Simulation summary

Q: What does LDA give for monoclinic P21/c Hf<sub>0.25</sub>Zr<sub>0.75</sub>O<sub>2</sub> with 6.25% cation-site Sr doping and 3.12% of O sites vacant for charge compensation (fully relaxed, single Zr<sub>23</sub>Hf<sub>7</sub>Sr<sub>2</sub>O<sub>62</sub> SQS) (remark: not checked against measurements)?
A: The short lattice constant of the pseudocubic cell is 5.081 Å, the intermediate edge length of the pseudocubic cell is 5.207 Å and the long-axis lattice parameter of the pseudocubic cell is 5.245 Å.

Q: What does r²SCAN with HSE06 band edges give for Si on O's site in rutile GeO2 in P42/mnm (remark: a further charge may be stable)?
A: The upper limit of the stable charge-state range is 6 e.

Q: What does PBEsol on HSE06 geometries give for the Ga-C pair (Ga<sub>Al</sub>–C<sub>N</sub>) in wurtzite aluminum nitride in P6<sub>3</sub>mc (net charge +1, spin quantum number 1, approx. C1 local symmetry)?
A: The N↑ − N↓ summed over all Al atoms is 0.20 electrons, the N↑ − N↓ summed over all C atoms is 1.04 electrons, the N↑ − N↓ summed over all Ga atoms is 0.03 electrons and the N↑ − N↓ summed over all N atoms is 0.74 electrons.

Task: estimate the r²SCAN+rVV10 result for Nd-doped tetragonal (P42/nmc) ZrO<sub>2</sub> with Nd on 6.25% of cation sites and compensating vacancies on 1.56% of O sites (Zr<sub>30</sub>Nd<sub>2</sub>O<sub>63</sub> SQS supercell, one configuration, matched to the polar phase's (001) plane at -2% biaxial strain, own lowest-energy orientation) (remark: this method missed its lab check).
Answer: ⟨ε^S⟩, static relative permittivity 38.6, static ε<sub>zz</sub> at fixed strain (z along both the film normal and the fourfold axis) 22.2, smallest principal component of the clamped static dielectric tensor 22.2, second-largest principal static permittivity at constant strain 45.7 and largest principal static relative permittivity ε^S 47.8

Task: estimate the harmonic transition-state theory on RPBE//rev-vdW-DF2 result for the reaction CHC* → CH* + C* on Al/Cu-terminated η2-CuAl(001) (axes b < c < a) (remark: the surface itself rearranges).
Answer: log10 of the forward rate constant in s⁻¹ at 200 °C -8.1, log10 of the forward rate constant in s⁻¹ at 300 °C -4.6, log10 of the forward rate constant in s⁻¹ at 400 °C -2.1 and log10 k<sub>b</sub> (s⁻¹ per site, unit coverages) at 300 °C -1.2

Task: estimate the r²SCAN molecular dynamics result for the recoil ejection of Pd from the surface of clean Pd(100) surface (1.21 nm² cell at 0 K, one run after an energy transfer of 5.426 eV knocks the outermost Pd outward along the normal, initially 8 Pd–Pd bonds to the surface).
Answer: outward normal displacement of Pd at t = 16.84 fs 0.52 Å, outward normal displacement of Pd at t = 35.42 fs 1.06 Å, outward normal displacement of Pd at t = 52.36 fs 1.50 Å, outward normal displacement of Pd at t = 75.34 fs 2.03 Å, outward normal displacement of Pd at t = 102.78 fs 2.57 Å and outward normal displacement of Pd at t = 130.54 fs 3.01 Å

Task: estimate the harmonic transition-state theory on r²SCAN+rVV10//rev-vdW-DF2 result for the reaction CH3CHCHC* → CH3CCHC* + H* on Sc/Si-terminated ScSi(010) (axes c < a < b) (remark: the same calculation in rev-vdW-DF2 missed its lab check on barriers).
Answer: log10 of the forward rate constant in s⁻¹ at 200 °C 5.0, log10 of the forward rate constant in s⁻¹ at 300 °C 6.3, log10 of the forward rate constant in s⁻¹ at 400 °C 7.3 and log10 k<sub>b</sub> (s⁻¹ per site, unit coverages) at 300 °C 4.2

Q: What does r²SCAN give for an O atom (bonded to 4 In; 2.78 Å from the defect) at two interstitial H from a split H2 (charge 0; as one H on metal and a hydroxyl; the metals nearest to either H are In at 1.9 Å, In at 2.0 Å, In at 2.5 Å, In at 2.6 Å and In at 2.7 Å) in non-crystalline In–Ga–Zn oxide with [In]:[Ga]:[Zn] = 10:1:1 (remark: not checked against measurements; a learned potential made the glass; with the core hole its sign may differ)?
A: The initial-state O 1s core-level binding energy shift relative to the O average in the defect-free film is 0.36 eV and the ΔE<sub>B</sub>(O 1s, initial state) with respect to the same site in the defect-free cell is -0.07 eV.

Q: What does LAK on r²SCAN geometries give for an O atom (bonded to 1 In, 1 Ga and 2 Zn; 3.03 Å from the defect) at an O vacancy holding two H (charge +2; as one H on metal and a hydroxyl; the missing O was bonded to 2 In and 2 Zn; nearest metals In at 2.1 Å, In at 2.2 Å, Zn at 2.6 Å, Zn at 3.1 Å and Zn at 3.2 Å) in non-crystalline In–Ga–Zn oxide with [In]:[Ga]:[Zn] = 2:1:3 (remark: such values missed their lab check; a learned potential made the glass)?
A: The oxygen-17 quadrupolar coupling C_Q is 2.04 MHz.

Q: What does r²SCAN+rVV10 give for the etch step SOCl2(g) → Cl (on 2 La) + SOCl (on 1 La and 1 O), with the surface's La-O formed (SOCl2 breaking its S-Cl bond) on adsorbate-free hexagonal La<sub>2</sub>O<sub>3</sub>(0001) (1.20 nm² slab model) (remark: not checked against measurements)?
A: The energy of reaction (infinitely separated reactants to product) is -2.44 eV.

Task: estimate the HSE06 (partly with r²SCAN force constants) + T-matrix result for a Li atom occupying a Ga lattice site in indium gallium zinc oxide in R3m (ordered cell, defect charge -2) (remark: not checked against measurements; the defect's scattering is probably a little low; a charged defect's resonance can depend on the cell's size; the real, disordered material conducts heat much less well).
Answer: ν<sub>res</sub>, lowest resonant scattering frequency of phonons, sharp or broad, from phase shifts 2.4 THz

Task: estimate the PBEsol on r²SCAN geometries result for W-site P in amorphous Ru<sub>46</sub>W<sub>28</sub>N<sub>26</sub> (mean value over the sites sampled) (remark: not checked against measurements; a learned potential made the glass; only 2 sites gave a value).
Answer: E<sub>sub</sub> with μ_P and μ_W set to the bulk elements 1.05 eV